r²SCAN run on TaNb2CrN2 in P4/nmm, #129, manganese substituting for chromium, 1 in 8 finished: density of states within about 0.4 eV of the Fermi level = 0.499 states/eV per atom
r²SCAN run on 6R-TaS2 in R3m finished: density of states within about 0.4 eV of the Fermi level = 0.504 states/eV per atom
HSEsol+SOC run on LaOs2GaCuC in P4mm, #99 finished: density of states within about 0.4 eV of the Fermi level = 0.340 states/eV per atom
GGA-PBEsol run on HfZr3Ta2N6 in Cm, #8, sulfur substituting for nitrogen (next to 2 Hf, 2 Ta and 2 Zr), 1 in 18 finished: density of states within about 0.4 eV of the Fermi level = 0.349 states/eV per atom
HSEsol run on MgPd4Zn2Ga in P4/mmm, #123, neutral gallium-on-zinc antisite (next to 4 Mg and 8 Pd), 32-atom cell finished: density of states within about 0.4 eV of the Fermi level = 0.254 states/eV per atom
r2SCAN+SOC run on SrPd3Si in P4/nmm, #129 finished: density of states within about 0.4 eV of the Fermi level = 0.378 states/eV per atom
GGA-PBEsol run on V6WGe in Pm-3, #200, neutral germanium monovacancy, 32-atom cell finished: density of states within about 0.4 eV of the Fermi level = 1.101 states/eV per atom
r2SCAN+SOC run on MgTaPd6 in P4/mmm, #123 finished: density of states within about 0.4 eV of the Fermi level = 0.488 states/eV per atom
GGA-PBEsol run on Y8CoAgAu in Cm, #8 finished: density of states within about 0.4 eV of the Fermi level = 0.953 states/eV per atom, energy of mixing from Y8CoAg2 and Y8CoAu2 in the C2/m structure = 0.639 meV/atom
HSE run on Ti2AlC MAX phase in P63/mmc, V substituting for Ti, 1 in 16 finished: density of states within about 0.4 eV of the Fermi level = 0.270 states/eV per atom
HSE run on Mn6CN2 in P-31m, #162, chlorine substituting for nitrogen, 1 in 6 finished: density of states within about 0.4 eV of the Fermi level = 0.358 states/eV per atom, spin polarisation near the Fermi level = -29.48 %, net spin moment of the cell = 60.54 μB, largest spin moment on one atom = 3.355 μB
HSE run on YFeIn5 in P4/mmm, neutral B interstitial, 28-atom cell finished: density of states within about 0.4 eV of the Fermi level = 0.307 states/eV per atom, net spin moment of the cell = 0.024 μB, largest spin moment on one atom = 2.961 μB